formula  space group  case  functional  remark  result
SnIr<sub>2</sub>LaSb  P4/nmm  -  MACE-MPA-0 (machine-learned potential)  -  Voigt–Reuss–Hill shear modulus 27.08 GPa; aggregate Young's modulus Y (VRH) 75.57 GPa; second-order elastic constant C<sub>11</sub> 154.8 GPa; second-order elastic constant C<sub>12</sub> 75.03 GPa; second-order elastic constant C<sub>13</sub> 120.0 GPa; second-order elastic constant C<sub>33</sub> 191.5 GPa
Al<sub>3</sub>InAsSb<sub>3</sub>  P1  S<sub>As</sub> defect, on 1 of 4 sublattice sites  HSE06  -  substitution energy 0.6 eV
Bi<sub>2</sub>OS<sub>2</sub>  Cmme  P<sub>S</sub> defect (4-fold site), on 1 of 12 sublattice sites  LDA  doubtful  net spin magnetic moment per cell 0.461 μB; maximum local spin moment 0.255 μB
Hf5S4Se6  P-1  Te substituting for S (site 2 of 2), 1 in 8  r²SCAN  doubtful: it includes the strain energy of another functional's geometry  substitution energy 1.4 eV